Computed values

Compound	Space group	Case	Functional	Remark	Result
FeSi2	P4/mmm	antisite disorder, long-range order parameter 0.74, where 1 is ordered and 0 random, begun with parallel moments, atoms at rest, averaged over directions, two spin channels in parallel	r2SCAN + Kubo-Greenwood on PBEsol geometries	not checked against measurements; spin mixing could raise it; the true value may be far higher, owing to localization; the host has few or slow carriers, so it may be off severalfold; not fully relaxed; this functional tends to overestimate metals' moments	residual resistivity 381 μΩ cm
polar orthorhombic (space group No. 29) Hf0.5Zr0.5O2 co-substituted with La (6.25% of cation sites) and Y (6.25% of cation sites) plus compensating O-site vacancies (3.12% of O sites)	-	stress-free, one Hf14Zr14La2Y2O62 SQS, monodomain, 1 = long axis, 3 = polarization direction with fluorite as the nonpolar reference	r2SCAN+rVV10	not checked against measurements	piezoelectric constant e33 -0.99 C/m²; piezoelectric constant e31 -0.55 C/m²; piezoelectric constant e32 -1.04 C/m²; piezoelectric constant e15 0.12 C/m²; piezoelectric constant e24 0.70 C/m²
C2H5 adsorbed on the (111) surface of Rh precovered with 2.5 Me-amd per nm²	-	1.57 nm² cell, Me-amd: N,N'-dimethylacetamidinate	rev-vdW-DF2	-	shortest bond from adsorbate C to surface Rh 2.11 Å; longest C-H bond length within the adsorbate 1.12 Å; C-C bond length within the adsorbate 1.52 Å
interfacial diffusion of Al at the Cu(111)/Ti(0001) coincidence interface	-	commensurate 4:3 supercell, rotated 30°, with Ti strained -0.6%/-0.6%	DFT (PBEsol)	the same calculation in r2SCAN missed its lab check; an idealized interface; may depend on the cell's width	activation energy in the easiest direction minus the bulk's -0.41 eV; activation energy in the easiest direction minus the bulk's, plus the segregation energy -0.42 eV